{"compound": "silicon nitride", "system": "primary knock-on nitrogen atom, β-Si3N4 structure, off the threefold axes, bonded to 3 Si, 182-atom cell at 0 K, kicked about 3° off the line of one of its bonds, towards that neighbour, 3° from pointing at a bonded neighbour, 90° from the c axis, on a line that passes 0.1 Å from the Si atom 1.7 Å ahead, one trajectory after a recoil of 46.9 eV", "method": "RPBE on r2SCAN geometries", "remark": "not checked against measurements", "stored defect energy after relaxation [eV]": 9.46}